DFT results

At the r2SCAN level, Hf2GeSiSe2 (space group P-4m2) shows a formation energy of -1.06 eV per atom.
At the PBEsol level, C2SiN4 (space group Pm) shows a formation energy of 0.13 eV per atom.
According to SevenNet-l3i5 (machine-learned potential), Y2ScBN4 (space group I4/mmm) has a formation energy of -0.72 eV per atom.
According to PBEsol, ScWPt2 (space group Amm2) has a formation energy of -0.58 eV per atom.